Ba7LaBi2Se4 (space group #1), intermediate pair configuration by hybrid DFT (HSE06) (remark: doubtful: it includes the strain energy of another functional's geometry) => E_int of the pair (< 0 for attraction) -0.095 eV
Ba3Mn3Zn3Se8S (space group #1), intermediate pair configuration by DFT (LDA) (remark: not the ground state; doubtful: it includes the strain energy of another functional's geometry) => E_int of the pair (< 0 for attraction) 0.025 eV
H4Mn2P2SO9 (space group #1), dopants on mutually distant sites by hybrid DFT (HSE06) (remark: not the ground state; doubtful: it includes the strain energy of another functional's geometry) => E_int of the pair (< 0 for attraction) 0.311 eV
Be13AsTe12 (space group P1), close pair by MS-B86bl (remark: doubtful: it includes the strain energy of another functional's geometry) => E_int of the pair (< 0 for attraction) 0.053 eV
Ga2Al10SiAs5Sb6 (space group Cm), far pair by PET-OMat-S (machine-learned potential) (remark: doubtful: the cells may differ in a second way, such as a distortion that only some of them made, so their differences needn't come from the stated change) => E_int of the pair (< 0 for attraction) 0.217 eV
WTiMo2Se7S (space group #1), dopants on mutually distant sites by PET-MAD-S 1.6 (machine-learned potential) (remark: doubtful: it includes the strain energy of another functional's geometry) => E_int of the pair (< 0 for attraction) 0.064 eV
Ti4Ag2Al9Fe (space group #8), dopants on mutually distant sites by MACE-MPA-0 (machine-learned potential) => E_int of the pair (< 0 for attraction) 0.239 eV
Mg5SbZn3S9 (space group #1), dopants on mutually distant sites by r2SCAN+D3(BJ) (remark: doubtful: it includes the strain energy of another functional's geometry) => E_int of the pair (< 0 for attraction) -0.052 eV
Ta7PbW8 (space group #12), near configuration by PET-OMat-S (machine-learned potential) => E_int of the pair (< 0 for attraction) -0.103 eV
CrFe8Ga3 (space group #1), dopants on mutually distant sites by DFT (r2SCAN) (remark: doubtful: it includes the strain energy of another functional's geometry) => E_int of the pair (< 0 for attraction) 0.177 eV
Pb8Sn4S9BrSe2 (space group Cm), far pair by hybrid DFT (HSE06) (remark: doubtful: it includes the strain energy of another functional's geometry) => E_int of the pair (< 0 for attraction) 0.118 eV
Cr9Li2Si16 (space group #1), dopants on mutually distant sites by GAM (remark: doubtful: it includes the strain energy of another functional's geometry) => E_int of the pair (< 0 for attraction) 0.328 eV